Formula; System; Theory; Remark; Result
Pca2₁ HfO2 with 6.25% Nd on cation sites, compensated by vacancies on 1.56% of O sites; (111) film, ε_xx = ε_yy = +2%, single SQS cell (Hf30Nd2O63), lowest unconstrained switching pathway found, 32 f.u. switched; r2SCAN+rVV10; 4f levels left out; "saddle-point volume per cation site 34.17 Å³; computed bandgap energy (at the transition state) 3.99 eV"
Sn-substituted Pca2₁ ZrO2, 6.25% of cation sites; (001) film, equibiaxial strain 0%, one SQS realization, cell contents Zr30Sn2O64; r2SCAN+rVV10; -; "average volume per cation 33.90 Å³; average polar distortion amplitude per anion, measured from the fluorite positions 0.279 angstrom; average in-plane stress (positive = tensile, negative = compressive) 0.0 GPa"
Zn-Si codoped zincblende Al0.67Sc0.33N with 2.08% and 2.08% of the cations replaced, respectively; σ = 0, single SQS configuration, Al30Sc16SiZnN48; r2SCAN+rVV10; -; average volume per cation 23.24 Å³
cation-deficient wurtzite Al0.75Sc0.25N with 2.08% of cation sites vacant to compensate Zr on 6.25% of cation sites; ε = +1% (biaxial), (0001) film, Al32Sc12Zr3N48 SQS supercell, collective wurtzite-to-wurtzite inversion via the layered-hexagonal geometry; r2SCAN+rVV10; -; "saddle-point volume per cation site 21.12 Å³; c/a (TS) 1.347; computed bandgap energy (at the transition state) 1.92 eV"
La- and Ta-codoped o-HfO2 (Pca2₁), La at 6.25% and Ta at 6.25% of the cation sublattice; (001) film with ε_xx = ε_yy = -2% in the film plane, one Hf28La2Ta2O64 SQS supercell, all polar units switched together via the tetragonal phase; r2SCAN+rVV10; -; "saddle-point volume per cation site 32.84 Å³; computed bandgap energy (at the transition state) 4.27 eV"
GaN, layered hexagonal, buckling suppressed by constraint, cation-site dopants Mg (4.17%) and Sn (4.17%); σ = 0, single SQS configuration, Ga44Mg2Sn2N48; r2SCAN+rVV10; -; "average volume per cation 22.50 Å³; c/a ratio 1.413"
Ce-substituted Pca2₁ HfO2, 12.5% of cation sites; (111) film, ε_xx = ε_yy = -2%, single SQS cell (Hf28Ce4O64), lowest unconstrained switching pathway found, 32 f.u. switched; r2SCAN+rVV10; the saddle is unconfirmed; "saddle-point volume per cation site 34.33 Å³; computed bandgap energy (at the transition state) 2.50 eV"
polar orthorhombic (Pca21) Hf0.5Zr0.5O2 with Sn on 6.25% of the cation sites; (001) film at +2% biaxial strain, one quasi-random Hf15Zr15Sn2O64 cell, uniform polarization reversal with the polar and spacer layers swapping roles; r2SCAN+rVV10; -; "saddle-point volume per cation site 34.71 Å³; computed bandgap energy (at the transition state) 4.49 eV"
strontium- and hafnium-codoped wurtzite AlN, with 25% and 25% of cation sites occupied, respectively; cell relaxed to zero stress, single Al24Sr12Hf12N48 SQS, lowest-energy polarization inversion path found with no imposed uniformity, 48 f.u.; r2SCAN+rVV10; -; "saddle-point volume per cation site 27.50 Å³; c/a (TS) 1.556; computed bandgap energy (at the transition state) 1.71 eV"
rock salt-type ZnO:Li,Ga (25% Li, 25% Ga, relative to all cations); σ = 0, single SQS configuration, Zn24Li12Ga12O48; r2SCAN+rVV10; -; average volume per cation 18.44 Å³
Ti-substituted Pca2₁ HfO2, 12.5% of cation sites; (111) film with ε_xx = ε_yy = +2% in the film plane, one Hf28Ti4O64 SQS supercell, all polar units switched together via the tetragonal phase; r2SCAN+rVV10; the tetragonal structure is distorted; "saddle-point volume per cation site 33.42 Å³; computed bandgap energy (at the transition state) 3.42 eV"
noncentrosymmetric orthorhombic Pca2₁ polymorph of ZrO2; (101) film, 0% biaxial strain, homogeneous switching via Pbcm with O crossing the cation planes; r2SCAN+rVV10; -; "saddle-point volume per cation site 33.36 Å³; computed bandgap energy (at the transition state) 4.50 eV"
Si- and Sn-codoped o-ZrO2 (Pca2₁), Si at 3.12% and Sn at 3.12% of the cation sublattice; σ = 0, single SQS configuration, Zr30SiSnO64; r2SCAN+rVV10; -; "average volume per cation 33.87 Å³; average polar distortion amplitude per anion, measured from the fluorite positions 0.245 angstrom"
Sc- and W-codoped o-HfO2 (Pca2₁), Sc at 6.25% and W at 3.12% of the cation sublattice; cell relaxed to zero stress, single Hf29Sc2WO64 SQS, lowest-energy polarization inversion path found with no imposed uniformity, 32 f.u.; r2SCAN+rVV10; -; "saddle-point volume per cation site 32.74 Å³; computed bandgap energy (at the transition state) 3.08 eV"
Pca2₁ ZrO2 with 6.25% Tb on cation sites, compensated by vacancies on 1.56% of O sites; cell relaxed to zero stress, single Zr30Tb2O63 SQS, lowest-energy polarization inversion path found with no imposed uniformity, 32 f.u.; r2SCAN+rVV10; 4f levels left out; "saddle-point volume per cation site 34.33 Å³; computed bandgap energy (at the transition state) 4.30 eV"
rock salt-type GaN:Li,P (8.33% Li, 8.33% P, relative to all cations); σ = 0, single SQS configuration, Ga40Li4P4N48; r2SCAN+rVV10; -; average volume per cation 18.92 Å³
wurtzite GaN doped with 33.3% Gd on the cation sites; (0001) film, ε_xx = ε_yy = +2%, single SQS cell (Ga32Gd16N48), lowest unconstrained switching pathway found, 48 f.u. switched; r2SCAN+rVV10; 4f levels left out; "saddle-point volume per cation site 27.77 Å³; c/a (TS) 1.532; computed bandgap energy (at the transition state) 1.73 eV"
polar o-phase (Pca21) ZrO2 containing uncompensated O vacancies at a site concentration of 3.12%; (111) film strained +2% biaxially, Zr32O62 model cell, uniform switching in which each polar layer turns spacer and each spacer turns polar; r2SCAN+rVV10; -; "saddle-point volume per cation site 34.39 Å³; computed bandgap energy (at the transition state) 1.33 eV"
AlN, layered hexagonal, buckling suppressed by constraint, cation-site dopants Ca (16.7%) and Zr (16.7%); in-plane lattice fixed to that of wurtzite (0001) at +1% biaxial strain, one Al32Ca8Zr8N48 special quasirandom structure; r2SCAN+rVV10; -; "average volume per cation 22.29 Å³; c/a ratio 1.383; average in-plane stress (positive = tensile, negative = compressive) -16.9 GPa"
Pca2₁ HfO2 with 12.5% Sc on cation sites, compensated by vacancies on 3.12% of O sites; film orientation (001), biaxial strain -2%, one Hf28Sc4O62 SQS, switching path: uniform, polar ↔ spacer layer swap; r2SCAN+rVV10; -; "saddle-point volume per cation site 32.15 Å³; computed bandgap energy (at the transition state) 4.38 eV"
planar-constrained hexagonal h-GaN with 33.3% of the cations replaced by Lu; in-plane lattice fixed to that of wurtzite (0001) at -2% biaxial strain, one Ga32Lu16N48 special quasirandom structure; r2SCAN+rVV10; -; "average volume per cation 25.46 Å³; c/a ratio 1.650; average in-plane stress (positive = tensile, negative = compressive) -18.1 GPa"
noncentrosymmetric orthorhombic Pca2₁ polymorph of Hf0.5Zr0.5O2; (011)-oriented film at -3% epitaxial strain, biaxial, one Hf16Zr16O64 special quasirandom structure, uniform switching through the Pbcm phase, oxygen ions passing through the cation planes; r2SCAN+rVV10; -; "saddle-point volume per cation site 31.93 Å³; computed bandgap energy (at the transition state) 4.44 eV"
Pca2₁ ZrO2 with 6.25% Ga on cation sites, compensated by vacancies on 1.56% of O sites; coherent with the (001) plane of the polar phase at +2% biaxial strain, in its own most stable orientation, one SQS supercell (Zr30Ga2O63); r2SCAN+rVV10; -; "average volume per cation 34.50 Å³; average in-plane stress (positive = tensile, negative = compressive) 5.5 GPa"
Hf0.5Zr0.5O2, antipolar o-phase (Pbca), Si on 3.12% of cation sites, 3.12% of O sites vacant and uncompensated; σ = 0, single SQS configuration, Zr16Hf15SiO62; r2SCAN+rVV10; an electronic state is unsure; average volume per cation 33.07 Å³